First-principles data

| crystal | method | result |
|---|---|---|
| gas-phase ligand exchange between BBr3 and SiCl(CH3)3 to form BBr2Cl and SiBr(CH3)3 | ωB97X-D3(BJ) | first reactant's reacting B–Br bond length 1.89 Å; Mayer bond index for the B-Br bond that reacts in the first reactant 1.38; Hirshfeld charge q_B in reactant 1 0.09 e; reacting Si-Cl bond distance in reactant 2 2.08 Å; second-reactant Mayer bond order for the Si–Cl bond that undergoes reaction 1.09; Hirshfeld charge on Si in the second reactant 0.39 e |
| gas-phase ligand exchange BBr3 + Al(N(CH3)2)3 → BBr2N(CH3)2 + Al(N(CH3)2)2Br | ωB97X-D3(BJ) | first reactant's reacting B–Br bond length 1.89 Å; Mayer bond index for the B-Br bond that reacts in the first reactant 1.38; Hirshfeld charge q_B in reactant 1 0.09 e; reacting Al-N bond distance in reactant 2 1.78 Å; second-reactant Mayer bond order for the Al–N bond that undergoes reaction 1.11; Hirshfeld charge on Al in the second reactant 0.58 e |